{"compound": "Sb2Se2Te", "space_group": "#160", "system": "point defect Re_Sb (next to 6 Se), 7.14% Re", "method": "HSE06", "remark": "doubtful", "theoretical gap between filled and empty levels [eV]": 0.144}